Within r2SCAN meta-GGA, Mn5FePt2Ni8 (space group P-1) (remark: doubtful) is found to have an E_mix (ref. Fe3PtNi4 and Mn3PtNi4, both C2/m) of 1.402 meV per atom.